First-principles data

Na₃Sr₂PaS₆ [#12] was studied in HSE06, where its calculated band-gap energy equals 3.36 eV.

Experimentally, Li2BaSiSe4 (I-42m) has a band gap of 2.47 eV (tetragonal). Within HSE06, Li₂BaSiSe₄ [#121] is found to have a calculated band-gap energy of 2.81 eV.

Within r2SCAN+rVV10, CuAlIBr₃ [#1] is found to have a calculated band-gap energy of 2.94 eV.

Within HSE06, Mn₆OF₁₁ [#5] is found to have a calculated band-gap energy of 1.30 eV.

Within HSE06, LiCaMoF₆ [#102] is found to have a calculated band-gap energy of 4.45 eV.

C₁₇H₁₆O₅ [#2] was studied in r2SCAN+rVV10, where its calculated band-gap energy equals 1.94 eV.

MnTiV₄O₁₂ [#5] was studied in HSE06, where its calculated band-gap energy equals 2.47 eV.

Mn₂V₃O₈ [#12] was studied in HSE06, where its calculated band-gap energy equals 2.20 eV.

Within HSE06, CaNiO₃ [#186] is found to have a calculated band-gap energy of 2.94 eV.

BaNi3Si2 [C2/m] was studied in r2SCAN, where its calculated band-gap energy equals 0.00 eV.

Within r2SCAN, YAu2Zn3 [P6/mmm] is found to have a calculated band-gap energy of 0.00 eV.

Within HSE06, Bi6SeO12 [R-3] is found to have a calculated band-gap energy of 3.03 eV.

Li₂FeCrO₄ [#2] was studied in HSE06, where its calculated band-gap energy equals 2.89 eV.

Within HSE06, Pb₂Cd(BO₃)₂ [#12] is found to have a calculated band-gap energy of 3.59 eV.

BaSr₂SnO [#123] was studied in r2SCAN+rVV10, where its calculated band-gap energy equals 0.00 eV.

La₁₂Co₅Bi [#71] was studied in r2SCAN, where its calculated band-gap energy equals 0.00 eV.

Within HSE06, Ba₂ReO₅ [#62] is found to have a calculated band-gap energy of 1.34 eV.

Within HSE06, LiCu₃ZrS₄ [#215] is found to have a calculated band-gap energy of 3.08 eV.

Within r2SCAN, ScZrS2 [R3m] is found to have a calculated band-gap energy of 0.00 eV.

La₂Pd₃Ga₂ [#63] was studied in r2SCAN, where its calculated band-gap energy equals 0.00 eV.

C₇H₇IN₂O₃ [#2] was studied in HSE06, where its calculated band-gap energy equals 2.35 eV.

NiIrSi [Pnma] was studied in r2SCAN, where its calculated band-gap energy equals 0.00 eV.

AuScSnS3 [Cmcm] was studied in r2SCAN, where its calculated band-gap energy equals 0.67 eV.

Within GW (G0W0 from r2SCAN), ordered Hg₀.₂₅Zn₀.₇₅S [#31] is found to have a calculated band-gap energy of 2.65 eV.